{"compound": "zirconium(IV) bromide", "space_group": "P2/c", "method": "rev-vdW-DF2", "remark": "not checked against measurements; has imaginary modes", "harmonic formation enthalpy at 298 K relative to solid Zr and gaseous Br2 at 1 bar [eV atom⁻¹]": -1.643}
{"compound": "Ir3Si", "space_group": "I4/mcm", "method": "r2SCAN+rVV10//rev-vdW-DF2", "harmonic formation enthalpy at 298 K [eV atom⁻¹]": -0.395}
{"compound": "MnP-type nickel monosilicide", "space_group": "Pnma", "method": "RPBE//rev-vdW-DF2", "harmonic formation enthalpy at 298 K [eV atom⁻¹]": -0.469}
{"compound": "Cu4Al", "space_group": "P2_13", "method": "r2SCAN+rVV10//rev-vdW-DF2", "harmonic formation enthalpy at 298 K [eV atom⁻¹]": -0.121}